Calculated properties

1. Mo(CH3)F4* → MoF4* + CH3* on Mo(110): optB88-vdW//rev-vdW-DF2 (remark: the same calculation in rev-vdW-DF2 missed its lab check) energy barrier for the surface reaction from the adsorbed initial state 0.61 eV
2. dissociation step *CH3C(C)C(C)CH3 → *CH3C(C)CCH3 + *C on the (0001) facet of Ru: optB88-vdW//rev-vdW-DF2 (remark: the same calculation in rev-vdW-DF2 missed its lab check) energy barrier for the surface reaction from the adsorbed initial state 1.31 eV